DFT results

an adlayer of CH on Si-terminated IrSi(011) (axes b < a < c), 1.57 nm² cell by RPBE//rev-vdW-DF2 (remark: not checked against measurements; the surface itself rearranges) => mean formation energy per adsorbate (7.6 per nm², against CH4(g) and H2(g)) 2.09 eV, mean formation energy per adsorbate (10.2 per nm², against CH4(g) and H2(g)) 2.23 eV, mean formation energy per adsorbate (10.8 per nm², against CH4(g) and H2(g)) 2.32 eV, mean formation energy per adsorbate (11.4 per nm², against CH4(g) and H2(g)) 2.37 eV, mean formation energy per adsorbate (12.1 per nm², against CH4(g) and H2(g)) 2.42 eV, mean formation energy per adsorbate (12.7 per nm², against CH4(g) and H2(g)) 2.51 eV